A C atom (in C5CrO5; bonded to Cr, and to 2 Ni and 2 Al of the surface) of reacted Cr(CO)6 (split into C5CrO5 (on Al and Ni) and CO (on Ni)) on bare NiAl(110) surface (surface coverage 1.08 nm⁻²) was studied in r²SCAN+rVV10 (remark: other products may be lower), where its internuclear distance of the carbon-chromium bond equals 2.12 Å, its r(C_ads–Ni_surf) equals 1.86 Å, its shortest C–Al bond length to the surface equals 2.06 Å, its maximum C–Al bond distance to the substrate equals 2.09 Å and its height along the surface normal, measured from the adsorbate-free slab's topmost heavy atom equals 0.6 Å.